## monoclinic hafnium(IV) oxide (P2₁/c), defect pair of a missing O atom and a S atom occupying an O lattice site (v(O)–S(O)), first O site 3-coordinate by Hf, mean 2.08 Å, second O site 3-coordinate by Hf, mean 2.08 Å, spin-only moments 0 μB (charge +2) and 1 μB (charge +1), charge +1 in a higher-lying local minimum
HISS + one-dimensional multiphonon theory with HSE06 coupling results
remark: it has rearranged away from the named sites; from an extrapolated curve; near or past the s-wave limit, so it only shows fast capture; depends on where the coupling is taken; such values missed their lab check badly, and real capture can be far faster
direct multiphonon electron capture cross-section at 300 K, charge state +2: 2.5e-14 cm²